{"formula": "HfZrO4", "sg": "Pc", "case": "Cu on Hf's site, polar orthorhombic phase, Hf and Zr in alternate (001) planes, charge -2, spin 1/2, about C1 symmetry, nucleus: O with 1 Cu at 2.11 Å, 2 Zr at 2.13 to 2.23 Å and 1 Hf at 2.21 Å, 2.11 Å from the atom with the most spin", "xc": "HSE06", "isotropic ¹⁷O hyperfine coupling a [MHz]": -30.6, "axial ¹⁷O hyperfine coupling b (A∥ = a + 2b) [MHz]": -8.13, "quadrupole coupling eQVzz/h of ¹⁷O [MHz]": 1.17, "field-gradient asymmetry η": 0.61, "net spin on the atom (in its Voronoi cell) [electrons]": 0.044, "net s spin on the atom (in its PAW sphere) [electrons]": 0.004}
{"formula": "InGaZnO₄", "sg": "P2/m, No. 10", "case": "S-on-O substitution, Ga and Zn ordered in rows, charge +1, spin 1/2, on the O site with 2 Ga and 2 Zn at a mean 2.03 Å, about Cs symmetry, nucleus: O with 1 Ga at 1.87 Å and 2 Zn at 1.99 to 2.00 Å, 2.78 Å from the atom with the most spin, mean of 2 alike", "xc": "DD-PBE0 on HSE06 geometries", "remark": "this charge is never the stable one", "isotropic ¹⁷O hyperfine coupling a [MHz]": -29.3, "axial ¹⁷O hyperfine coupling b (A∥ = a + 2b) [MHz]": -15.7, "quadrupole coupling eQVzz/h of ¹⁷O [MHz]": 3.57, "net spin on the atom (in its Voronoi cell) [electrons]": 0.092}
{"formula": "baddeleyite-type HfO₂", "case": "Au in an interstitial position, charge 0, spin 1/2, about C1 symmetry, nucleus: O with 3 Hf at 2.12 to 2.23 Å and 1 Au at 2.26 Å, 2.26 Å from the atom with the most spin", "xc": "PBEsol on HSE06 geometries", "remark": "this charge is never the stable one", "isotropic ¹⁷O hyperfine coupling a [MHz]": -37.3, "axial ¹⁷O hyperfine coupling b (A∥ = a + 2b) [MHz]": -28.8, "quadrupole coupling eQVzz/h of ¹⁷O [MHz]": -2.82, "net spin on the atom (in its Voronoi cell) [electrons]": 0.176}
{"formula": "baddeleyite (ZrO₂)", "case": "Mg-on-Zr substitution, charge -1, spin 1/2, about C1 symmetry, nucleus: O with 3 Zr at 2.03 to 2.18 Å, 2.87 Å from the atom with the most spin", "xc": "DD-PBE0 on HSE06 geometries", "remark": "this charge is never the stable one", "isotropic ¹⁷O hyperfine coupling a [MHz]": -4.99, "axial ¹⁷O hyperfine coupling b (A∥ = a + 2b) [MHz]": -5.90, "quadrupole coupling eQVzz/h of ¹⁷O [MHz]": -0.99, "net spin on the atom (in its Voronoi cell) [electrons]": 0.033}
{"formula": "α-Al2O3", "sg": "R-3c", "case": "C on Al's site next to a vacancy of Al, charge +3, spin 5/2, about C1 symmetry, nucleus: O with 3 Al at 1.89 to 2.00 Å, with the most spin, mean of 3 alike", "xc": "PBEsol on HSE06 geometries", "isotropic ¹⁷O hyperfine coupling a [MHz]": -5.73, "axial ¹⁷O hyperfine coupling b (A∥ = a + 2b) [MHz]": -17.6, "quadrupole coupling eQVzz/h of ¹⁷O [MHz]": -7.81, "net spin on the atom (in its Voronoi cell) [electrons]": 0.619}
{"formula": "alpha-quartz SiO₂", "sg": "P3₂21, No. 154", "case": "defect pair of a P-on-Si substitution and a native O interstitial, charge 0, spin 1/2, about C2 symmetry, nucleus: O with 1 P at 1.57 Å, part of the defect and with the most spin", "xc": "r2SCAN on HSE06 geometries", "remark": "in a test radical the isotropic part was over 25% off the all-electron value", "isotropic ¹⁷O hyperfine coupling a [MHz]": -84.7, "axial ¹⁷O hyperfine coupling b (A∥ = a + 2b) [MHz]": -123}
{"formula": "β-Ga2O3", "sg": "C2/m", "case": "Si on Ga's site next to interstitial O, charge 0, spin 1/2, on the Ga site with 4 O at a mean 1.84 Å, about C1 symmetry, nucleus: O with 3 Ga at 1.84 to 1.93 Å, 2.18 Å from the atom with the most spin", "xc": "PBEsol on HSE06 geometries", "remark": "this charge is never the stable one", "isotropic ¹⁷O hyperfine coupling a [MHz]": -30.3, "axial ¹⁷O hyperfine coupling b (A∥ = a + 2b) [MHz]": -23.8, "quadrupole coupling eQVzz/h of ¹⁷O [MHz]": 4.19, "net spin on the atom (in its Voronoi cell) [electrons]": 0.141}
{"formula": "wurtzite ZnO", "sg": "P63mc", "case": "vacancy of O next to a vacancy of Zn, charge +1, spin 1/2, about C1 symmetry, nucleus: O with 4 Zn at 1.95 to 1.98 Å, 3.02 Å from the atom with the most spin", "xc": "PBEsol on HSE06 geometries", "isotropic ¹⁷O hyperfine coupling a [MHz]": -1.35, "axial ¹⁷O hyperfine coupling b (A∥ = a + 2b) [MHz]": -7.00, "quadrupole coupling eQVzz/h of ¹⁷O [MHz]": -0.52, "net spin on the atom (in its Voronoi cell) [electrons]": 0.041}